First-principles data

cubic AuBa2Sb (No. 225)
functional: r2SCAN+rVV10
mass density: 7.12 g/cm³
energy above the convex hull of competing phases: 12 meV atom⁻¹
atomisation energy per atom: 3.85 eV per atom

A15 GeMo3 (No. 223)
functional: r²SCAN
mass density: 9.96 g/cm³
energy above the convex hull of competing phases: -86 meV atom⁻¹
atomisation energy per atom: 5.34 eV per atom
DOS at the Fermi level: 0.46 per eV per atom
experiment: density = 9.7 g/cm³ (cubic)

rhombohedral GeP2Si (No. 160)
functional: r²SCAN
B_0: 31 GPa

Mg3Al4C4S (R-3m)
functional: r²SCAN
mass density: 2.94 g/cm³
energy above the convex hull of competing phases: 26 meV atom⁻¹
atomisation energy per atom: 4.82 eV per atom

trigonal Al2CTi2 (No. 164)
functional: r2SCAN+D4
B_0: 134 GPa

tetragonal InO4Ta (No. 109), temperature: 300
functional: Boltzmann equation in r2SCAN
κ_l,avg (300 K, phonon BTE, r2SCAN): 10.05 W m-1 K-1
lattice thermal conductivity along the least conductive direction at room temperature (r2SCAN): 9.40 W m-1 K-1
r2SCAN Boltzmann-transport lattice thermal conductivity anisotropy (highest/lowest direction) at room temperature: 1.21
r2SCAN BTE mode-averaged phonon linewidth normalized by frequency at room temperature: 2.19 %
wave-like tunneling fraction of the lattice thermal conductivity at room temperature from the Boltzmann transport equation with r2SCAN: 4.99 %

trigonal Hg2In4Pb3 (No. 164)
functional: r²SCAN
magnetization M: 0.00 μ_B/atom

NaLi2Sn (Fm-3m)
functional: r²SCAN
minimum plasma energy over polarizations: 4.97 eV
intermediate principal plasma energy normalized to the largest: 1
solar absorption efficiency of a flat surface: 44 %
light transmittance τ_v of a layer of thickness 10 nm under daylight illumination: 87 %
plasmonic figure of merit −ε′/ε″ at 633 nm: 0.00
spectral reflectance at 633 nm: 17 %